Computed values

a-Si3N4 with an areal density of 4.3 per nm² for NH2 and 4.3 per nm² for NH, reaction N-[C2H6ClSi]* + HfCl4 → N-HfCl3* + [C2H6ClSi]Cl at a full inhibitor layer of dichlorodimethylsilane (bound by SiMe2Cl2 + H* → SiC2H6Cl* + HCl; 2.6 per nm²), lateral cell area 1.16 nm², under 10 Pa of gas by transition-state theory on HSE06-D3(BJ)//r2SCAN+rVV10 (remark: not checked against measurements; a higher saddle may lie on the way; its edge-sharing tetrahedra may be unusually reactive; one patch of a glass that a learned potential made; the slab has a lower form; with estimated vibrations) => log10(net TOF / s⁻¹) at 150 °C, without competing reactions -29.9, log10(net TOF / s⁻¹) at 250 °C, without competing reactions -24.7, log10(net TOF / s⁻¹) at 350 °C, without competing reactions -21.1